Calculated properties

We ran DD-r2SCAN on a defect pair of a nitrogen interstitial and a hydrogen interstitial in monoclinic HfO2 (No. 14) (μ_tot(q = +1) = 1 μB, μ_tot(q = 0) = 0 μB, q = +1 in a metastable atomic configuration) (remark: one charge is never the lowest (negative U); such barriers missed their lab check, and real ones can be far lower) and found that its Eb (Marcus), electron capture, q = +1 is 1.38 eV.
We ran HSE06 on nickel at a substitutional site in diamond cubic Si (No. 227) (total magnetic moment 1 μB for q = +1 and 0 μB for q = 0) (remark: the spin is unsure; such barriers missed their lab check, and real ones can be far lower) and found that its Eb (Marcus), electron capture, q = +1 is 1.33 eV, its classical thermal barrier for hole capture from the 1D configuration-coordinate model, starting charge state 0 is 0.00 eV and its nonradiative hole capture barrier in the Marcus approximation, charge state 0 before capture is 0.00 eV.